vacant O site near the boundary between non-crystalline ZrO$_2$ and non-crystalline Al$_2$O$_3$, 4.2 Å into the amorphous ZrO2 from interface 1, at a site bonded to 3 Zr / r²SCAN (remark: one site in one model; the glass itself may hold the carrier; the same calculation in HSE06 missed its lab check) / transition level above valence band of amorphous ZrO2 (+1/0) 3.59 eV / transition level above valence band of amorphous ZrO2 (0/-1) 3.89 eV